Computed values

Crystal & Symmetry & Method & Total magnetic moment per atom [Bohr magnetons per atom] \\
\hline
iron(II) molybdate & P21212 & r²SCAN+U & 0.00 \\
hexagonal La$_{6}$Gd$_{2}$O$_{11}$ & P6$_{3}$mc, No. 186 & r²SCAN & 0.00 \\